Calculated properties

With DFT-r2SCAN, we obtain for Ta2Ti (space group #136) a heat of formation of 0.04 eV per atom.
Calculations on PtSiSn2Sr (space group #107) with DFT-r2SCAN yield a heat of formation of -0.64 eV per atom.
With DFT-r2SCAN, we obtain for Ge4La2MgNi3 (space group #115) a heat of formation of -0.68 eV per atom.
With DFT-r2SCAN, we obtain for AuNa5O2Se (space group #123) a heat of formation of -1.24 eV per atom.
Calculations on CrRh5 (space group #65) with DFT-r2SCAN yield a heat of formation of -0.10 eV per atom.
With DFT-r2SCAN, we obtain for CMg2Ni4 (space group #141) a heat of formation of -0.12 eV per atom.
With r²SCAN+U+rVV10, we obtain for Cl5CuFe (space group #2) a heat of formation of -0.82 eV per atom.
Calculations on As4Ba3Cu2 (space group #12) with r²SCAN+rVV10 yield a heat of formation of -0.94 eV per atom.
With DFT-r2SCAN, we obtain for Al2CrFe3 (space group #65) a heat of formation of -0.05 eV per atom.
Calculations on Cu4Ga6La (space group #187) with DFT-r2SCAN yield a heat of formation of -0.29 eV per atom.
With r²SCAN+rVV10, we obtain for AgSb2Se4 (space group #12) a heat of formation of -0.20 eV per atom.
Calculations on MgZn2Zr (space group #123) with DFT-r2SCAN yield a heat of formation of -0.22 eV per atom.
With DFT-r2SCAN, we obtain for La4RhCu3 (space group Pmm2) a heat of formation of -0.32 eV per atom.
With r²SCAN+rVV10, we obtain for LiCmPo2 (space group #166) a heat of formation of -1.16 eV per atom.
Calculations on Al2SbAs (space group I-42d) with r²SCAN+rVV10 yield a heat of formation of -0.40 eV per atom.
Calculations on GeIrLa (space group #198) with DFT-r2SCAN yield a heat of formation of -0.94 eV per atom.
With DFT-r2SCAN, we obtain for CaMnCoGe2 (space group I-4m2) a heat of formation of -0.42 eV per atom.
Calculations on AuCa5Pt2 (space group #140) with DFT-r2SCAN yield a heat of formation of -0.84 eV per atom.
With r²SCAN+rVV10, we obtain for BaCl6Sn2 (space group #12) a heat of formation of -1.77 eV per atom.
With DFT-r2SCAN, we obtain for CuGa2Ti3 (space group #123) a heat of formation of -0.39 eV per atom.
With DFT-r2SCAN, we obtain for Pd3RhTe6 (space group #146) a heat of formation of -0.33 eV per atom.
With DFT-r2SCAN, we obtain for Al4HfNi15 (space group #123) a heat of formation of -0.43 eV per atom.
Calculations on La6NNi2 (space group #14) with DFT-r2SCAN yield a heat of formation of -0.48 eV per atom.
With DFT-r2SCAN, we obtain for CsF7GeRb2 (space group #127) a heat of formation of -2.99 eV per atom.
With DFT-r2SCAN, we obtain for Sc5CdZn4 (space group P4/mmm) a heat of formation of -0.39 eV per atom.
Calculations on Au3BaIn2 (space group #63) with DFT-r2SCAN yield a heat of formation of -0.57 eV per atom.
Calculations on Ba5O15TaTi4 (space group #65) with r²SCAN+U yield a heat of formation of -3.40 eV per atom.
Calculations on La3Ag2Si4 (space group C2/m) with DFT-r2SCAN yield a heat of formation of -0.70 eV per atom.
Calculations on Au2HfPd6 (space group #12) with DFT-r2SCAN yield a heat of formation of -0.44 eV per atom.
With DFT-r2SCAN, we obtain for ZnSnO3 (space group R-3c) a heat of formation of -1.73 eV per atom.
With r²SCAN+rVV10, we obtain for C8H9NO6 (space group Pc) a heat of formation of -0.58 eV per atom.
With DFT-r2SCAN, we obtain for Ir2RuV (space group #123) a heat of formation of -0.43 eV per atom.